With DFT (PBEsol), we obtain for PbSbAsO6 in P312, #149 a cell volume per atom of 14 A^3/atom.